At the ωB97M(2)//PBE0-D3(BJ) level, the gas-phase reaction Ir(hfac)(chd) → Ir(chd) + hfac (chd: 1,3-cyclohexadiene, hfac: hexafluoroacetylacetonato) (remark: not checked against measurements) shows a bond dissociation enthalpy at 298 K of 549.0 kJ/mol.
At the transition-state theory on CCSD(T)//PBE0-D3(BJ) level, the gas-phase reaction Zr(iPr)(OMe)3 → ZrH(OMe)3 + propene (remark: not checked against measurements) shows a log10 of the high-pressure rate constant in s⁻¹ (200 °C) of -2.8, a log10 of the high-pressure rate constant in s⁻¹ (300 °C) of -0.1 and a log10 of the high-pressure rate constant in s⁻¹ (400 °C) of 1.8.
According to HISS, Se_O in low quartz (SiO2) (total spin moment of 1 μB in the -1 charge state and 0 μB in the -2 charge state, with a metastable structure in the -2 charge state) (remark: one charge is never the lowest (negative U); it has rearranged away from the named sites; one vibration describes it poorly; such barriers missed their lab check, and real ones can be far lower) has a classical capture barrier from the configuration-coordinate curves (electron capture at charge -1) of 0.86 eV and a Marcus capture barrier (electron capture at charge -1) of 0.38 eV.
According to transition-state theory with Eckart tunneling on PW6B95-D3(BJ)//ωB97X-D3(BJ), the gas-phase protolysis Rh(cod)Cp + HI → Rh(cod)I + CpH (cod: 1,5-cyclooctadiene) (remark: the same calculation in ωB97M-V missed its lab check on rates) has a log10 of the rate constant in cm³ molecule⁻¹ s⁻¹ (100 °C, high-pressure limit) of -20.4, a log10 of the rate constant in cm³ molecule⁻¹ s⁻¹ (200 °C, high-pressure limit) of -19.1, a log10 of the rate constant in cm³ molecule⁻¹ s⁻¹ (300 °C, high-pressure limit) of -18.2 and a log10 of the rate constant in cm³ molecule⁻¹ s⁻¹ (400 °C, high-pressure limit) of -17.5.
According to PBEsol on HSE06 geometries, Sn on Si's site next to interstitial F in diamond cubic Si (Fd-3m) (charge 0, spin 1/2, about Cs symmetry, nucleus: Si with 4 Si at 2.33 to 2.36 Å, 5.42 Å from the atom with the most spin, mean of 2 alike) (remark: this charge is never the stable one; probably depends on the cell's size) has a net spin on the atom (in its Voronoi cell) of 0.016 electrons.
At the ωB97X-D3(BJ) level, gaseous CHFCl2⁺ (doublet, cation of: dichlorofluoromethane) shows a Hirshfeld charge on the C atom of 0.17 e, a Hirshfeld charge on the H atom of 0.13 e, a Hirshfeld charge on the F atom of 0.02 e, a Hirshfeld charge on each Cl atom of 0.34 e, a Hirshfeld spin population on the C atom of 0.02 and a Hirshfeld spin population on the H atom of 0.00.
According to RPBE//rev-vdW-DF2, *HCOOH → *COOH + *H on Mo(110) predosed with chlorine to 5.3 atoms nm⁻² (simulation cell of 1.12 nm² in the surface plane) (remark: not checked against measurements; the layer rearranges into a higher form than its reference, and a lower one may exist) has a reaction energy (each species adsorbed separately) of -0.51 eV.
At the r2SCAN+rVV10 on rev-vdW-DF2 geometries level, single Cd atom on freestanding 1H-TaS2 monolayer with one S vacancy in the top S layer (remark: not checked against measurements; noisy, as this method makes the sheet falsely magnetic) shows a barrier to pass through the sheet from where it lands (from above) of 4.00 eV and a barrier to pass through the sheet from where it lands (from below) of 4.00 eV.
At the r2SCAN-D4/SMD//B3LYP-D4 level, the aqueous cleavage of the Si-H bond of Si-H on the dimer of a nine-atom cage cut from Si(100) and capped with H (a cluster model of silicon) by HF2⁻ (plus 3 explicit H2O, etchant conc. 1 M, proceeding associatively) (remark: this method missed its lab check; the change with temperature is unreliable) shows a log10 of the Eyring rate per bond in s⁻¹ (80 °C, 1 mol/L of etchant) of -2.8.
At the PBEsol ΔSCF on r2SCAN+rVV10 geometries level, an N atom (bonded to 2 C and Zr) of intact adsorbed Zr(NMe2)4 on hydroxylated (0001) surface of α-Al2O3 with a bridging OH density of 15.3 nm⁻² (at a coverage of 0.73/nm²) (remark: not checked against measurements) shows a core-level N 1s binding-energy shift (relative to N bonded to 2 C and Zr in gaseous Zr(NMe2)4) of -1.32 eV.
According to r2SCAN+rVV10, the reaction HBpin → C6H12BO2* + H* (by C-H scission, with the H going to the surface's N; HBpin = pinacolborane) on bare TiN(100) (1.16 nm² cell) has a Bader charge of the reacting Ti atom at the transition state of 1.87 e, a Bader charge of the reacting N atom at the transition state of -1.73 e, a Bader charge of the reacting C atom at the transition state of -0.36 e and a Bader charge of the reacting H atom at the transition state of 0.34 e.
At the DD-r2SCAN level, Li_Hf in monoclinic HfO2 (total spin moment of 0 μB in the -1 charge state and 1 μB in the -2 charge state, with a metastable structure in the -2 charge state) (remark: one charge is never the lowest (negative U)) shows a mass-weighted displacement ΔQ between the charge states (-1/-2) of 6.81 amu^½ Å and a largest displacement of an atom between the charge states (-1/-2) of 0.85 Å.